dysprosium palladium germanide (DyPd5Ge) [P4/mmm] was studied in r²SCAN, where its mass density equals 10.88 g/cm3, its decomposition energy (negative if stable) equals -25 meV per atom and its density of states at the Fermi energy equals 0.14 per eV per atom.